Al₂BiP [#122] / r²SCAN+rVV10 / static relative permittivity ε_r screening a point charge 12.7
Sr4CaO5 [I4/m] / r2SCAN meta-GGA / static relative permittivity ε_r screening a point charge 19.1
chalcopyrite As₂SiZn / r2SCAN meta-GGA / static relative permittivity ε_r screening a point charge 12.6
As₂CdGeNa [#2] / r2SCAN meta-GGA / static relative permittivity ε_r screening a point charge 17.6